Calculated properties

When the reaction Zr-O + HCl → Zr-Cl + H-O of one molecule with one Zr-O bond in amorphous Zr2Al2O7 (at one 2.17 Å bond picked for a low transition state and for a low product, with the attacked Zr bonded to 7 O, and the leaving O to 1 Al and 2 Zr at angles of 99° and 138° to the bond, before the molecule comes) is calculated with r²SCAN+rVV10 (remark: a learned potential made the glass), the Bader effective charge of the Zr being attacked is 2.66 e and the net Bader charge on the departing O is -1.44 e.